First-principles data

C15 Ir2Sc (Fd-3m, cubic), neutral iridium-site vacancy (V_Ir), supercell size: 24 atoms; LAK; density of states within about 0.4 eV of the Fermi energy: 0.718 states/eV per atom
SnGe (F-43m), (110) surface, 11.0 Å film, hydrogen-capped; PBE; calculated VBM–CBM gap: 0.3 eV
ZrTiSi4 (Pmmn), (010) surface, 3.6 Å film; PBEsol; work function φ: 4.0 eV
rhombohedral Al2Ga2InSb5 (R3m, rhombohedral), (11-20)-oriented surface, film 6.6 angstroms in thickness; r²SCAN0+D4 (remark: doubtful: the step to a band edge, which was taken from another method's bands, may not hold here); ionization potential: 5.5 eV
cubic Nb2PbBaO6 (Fm-3m, cubic), neutral lead antisite on the niobium site (Pb_Nb), 30-atom supercell, referenced to the pure elements; PBE (remark: doubtful: it includes the strain energy of another functional's geometry); energy of formation: 5.1 eV
rhombohedral In2SeS (R3m, rhombohedral); r²SCAN+D3(BJ); average electron effective mass: 0.13 mₑ
monoclinic Al2GaInO6 (Cm, monoclinic), neutral aluminum-site vacancy (V_Al) (4-fold site), 30-atom supercell, referenced to the pure elements; PW91 (remark: doubtful: it includes the strain energy of another functional's geometry); energy of formation: 12.1 eV
Au3AgIn (P3m1), (11-20) surface, 6.9 Å film; LDA (remark: doubtful: it includes the strain energy of another functional's geometry); γ_surf: 1.1 J/m^2